Simulation summary

Measurements on V2O5 (Pmmn) find a bulk modulus of 50 GPa. According to r²SCAN+U+rVV10, monoclinic V<sub>2</sub>O<sub>5</sub> (vanadium(V) oxide) in P2<sub>1</sub>/m has a bulk modulus K of 40 GPa.

At the r²SCAN+rVV10 level, rhombohedral Bi<sub>2</sub>GeS<sub>5</sub> in R-3m shows a formation energy of -0.25 eV atom⁻¹.

According to DFT-r2SCAN, tetragonal W<sub>4</sub>Fe<sub>2</sub>Ge in I4/mmm (spin-paired calculation) has a D<sub>calc</sub> of 15.51 g/cc, a cohesive energy (E<sub>coh</sub>) of 6.13 eV atom⁻¹ and a Fermi-level density of states of 1.013 per eV per atom.

At the DFT-r2SCAN level, orthorhombic CaHfSe<sub>3</sub> in Pnma shows a D<sub>calc</sub> of 6.11 g/cc and a cohesive energy (E<sub>coh</sub>) of 4.99 eV atom⁻¹.

According to DFT-r2SCAN, V3CN2 in P63/mmc has a D<sub>calc</sub> of 6.10 g/cc, a ΔE vs. competing phases of 58 meV atom⁻¹, a cohesive energy (E<sub>coh</sub>) of 6.25 eV atom⁻¹ and a Fermi-level density of states of 0.28 per eV per atom.

According to DFT-r2SCAN, a rhombohedral Hf<sub>2</sub>Mn<sub>3</sub>Al(11-23) slab in R-3m has a surface formation energy of 2.06 J m-2.

At the DFT-r2SCAN level, orthorhombic Ca<sub>2</sub>Ga(CN<sub>2</sub>)<sub>2</sub>N in Pmn2<sub>1</sub> shows a magnetic moment of 0.00 μB/atom.

At the DFT-r2SCAN level, trigonal LaF (lanthanum monofluoride) in P-3m1 shows a maximum on-site magnetic moment of 0.26 μB, a magnetization of 0.00 T and a magnetic energy difference ΔE = E<sub>other</sub> − E<sub>FM</sub> (lowest-energy other order) of -74 meV per magnetic atom.

At the PET-MAD, harmonic, on a structure that the potential relaxed and DFT didn't level, tetragonal In<sub>2</sub>O (indium(I) oxide) in P4/nmm shows a lowest Γ-point optical phonon frequency from a machine-learned potential (negative if imaginary) of -2 cm^-1, a highest Γ-point phonon frequency without LO-TO splitting (machine-learning potential) of 502 cm^-1, a phonon ω<sub>min</sub> over cell-doubling q (ML potential, < 0 if imaginary) of -26 cm^-1, a most negative phonon frequency (MLIP, 0 if no imaginary modes) of -26 cm^-1 and a phonon ω<sub>max</sub> (MLIP) of 565 cm^-1.

According to DFT-r2SCAN, triclinic BaCu<sub>3</sub>NbO<sub>5</sub> in P-1 has a formation energy of -1.85 eV atom⁻¹.

According to r²SCAN+U, triclinic LuCuO<sub>3</sub> in P-1 has a calculated smallest direct gap of 0.57 eV.

At the DFT-r2SCAN level, CrRu3Ga2 in P-3m1 shows a shear modulus of 107 GPa and an E-modulus of 277 GPa.

According to DFT-r2SCAN, monoclinic Zr<sub>2</sub>IrSn in P2<sub>1</sub>/m has a formation energy of -0.70 eV atom⁻¹.

At the r²SCAN+U+rVV10 level, orthorhombic AgMnSbO<sub>4</sub>F<sub>2</sub> in Immm shows a cell volume per atom of 15.6 Å³/atom.

In the lab, AgO (P21/c) shows a density of 7.44 g/cm³ (293 K). At the r²SCAN+U level, AgO in P21/c shows a D<sub>calc</sub> of 7.60 g/cc.

According to DFT-r2SCAN, rhombohedral ThScZrP<sub>2</sub>ON in R3m has a D<sub>calc</sub> of 6.25 g/cc, a ΔE vs. competing phases of 149 meV atom⁻¹ and a cohesive energy (E<sub>coh</sub>) of 6.41 eV atom⁻¹.

According to r²SCAN+rVV10, orthorhombic ZrCoNi<sub>2</sub>P in Pmma has a D<sub>calc</sub> of 7.63 g/cc, a ΔE vs. competing phases of 78 meV atom⁻¹, a cohesive energy (E<sub>coh</sub>) of 5.57 eV atom⁻¹ and a Fermi-level density of states of 0.72 per eV per atom.

As measured, ZrS2 (P-3m1) has a cohesive energy of 5.98 eV per atom (heats of formation). At the diffusion Monte Carlo on cohesion (with LDA's fixed nodes) level, 1T-zirconium(IV) sulfide shows a DMC atomization energy per atom of 5.76 eV atom⁻¹.

At the DFT-HSE06 level, rhombohedral In<sub>3</sub>As<sub>4</sub>Br<sub>9</sub> in R3m shows a calculated bandgap of 1.69 eV.

According to DFT-HSE06, Ba₂ZnIrO₆ in #166 has a calculated smallest direct gap of 1.90 eV.

According to DFT-r2SCAN, tetragonal CaMg<sub>3</sub>Nb<sub>5</sub> in P4/nmm has a magnetic moment of 0.00 μB/atom.

At the DFT-r2SCAN level, triclinic PrZn<sub>3</sub>MnN<sub>4</sub> in P-1 (remark: 4f moments left out) shows a maximum on-site magnetic moment of 2.86 μB, a magnetization of 0.00 T and a magnetic energy difference ΔE = E<sub>other</sub> − E<sub>FM</sub> (lowest-energy other order) of -280 meV per magnetic atom.

According to DFT-r2SCAN, Sr3Tm2Si5 in P21/m has a D<sub>calc</sub> of 4.97 g/cc, a ΔE vs. competing phases of 49 meV atom⁻¹ and a Fermi-level density of states of 0.37 per eV per atom.

According to DFT-r2SCAN, rhombohedral Sr<sub>2</sub>Zn<sub>2</sub>SnN<sub>4</sub> in R-3m has a shear modulus of 79 GPa and an E-modulus of 197 GPa.

According to r²SCAN+rVV10, trigonal SnAsTe in P-3m1 has a calculated bandgap of 0.00 eV.

According to DFT-r2SCAN, orthorhombic Mn<sub>2</sub>NF in Pna2<sub>1</sub> has a formation energy of -1.23 eV atom⁻¹.

At the DFT-r2SCAN level, orthorhombic Y<sub>2</sub>Fe<sub>2</sub>GaGe<sub>2</sub>Si in Amm2 shows a magnetic moment of 0.64 μB/atom.

According to DFT-r2SCAN, rhombohedral Ti<sub>9</sub>N in R-3m has a shear modulus of 59 GPa and an E-modulus of 155 GPa.

At the DFT-r2SCAN level, Be4SiN4 in Pmma shows a magnetic moment of 0.00 μB/atom.

At the diffusion Monte Carlo on cohesion (with LDA's fixed nodes, against r²SCAN) level, monoclinic AlBO<sub>3</sub> (aluminum orthoborate) in P2<sub>1</sub>/c shows a change in cohesive energy on going from DFT to diffusion QMC of 0.04 eV atom⁻¹.

At the r²SCAN+rVV10 level, cubic Ca<sub>3</sub>MgSe<sub>4</sub> in Pm-3m shows a bulk modulus K of 56 GPa.

At the PBEsol+DMFT at 600 K, paramagnetic level, spinel Cu2GeO4 in I41/amd (double counting: following, bands: pbesol, kelvin: 600) shows a maximum persistent local magnetic moment along one axis in the paramagnetic state (DMFT) of 0.89 μB and a largest equal-time local moment along one axis in DMFT of 0.95 μB.